Simulation summary

With HSE06, we obtain for Ga₂AlAsSe₃ in Cm a calculated bandgap energy of 1.38 eV.
Calculations on Sc₂SnO₂ in I4/mmm with r2SCAN yield a calculated bandgap energy of 0.00 eV.
With G₀W₀@HSE06 with spin-orbit coupling, we obtain for chalcopyrite CdGeAs2 in I-42d (start: HSE06) a calculated bandgap energy of 0.57 eV. As measured, it has a band gap of 0.53 eV (0 K).
Calculations on pseudocubic Si3P4 in P-43m with HSE06 yield a calculated bandgap energy of 1.01 eV.
Calculations on YGaTe₃ in Cmc2₁ with HSE06 yield a calculated bandgap energy of 1.04 eV.
With r²SCAN+U, we obtain for BaEr₂CoO₅ in Immm (remark: 4f levels left out) a calculated bandgap energy of 2.42 eV.
With HSE06, we obtain for Cd3Se2S in Cc a calculated bandgap energy of 1.69 eV.
Calculations on strontium magnesium fluoride in C2/c with HSE06 yield a calculated bandgap energy of 8.86 eV.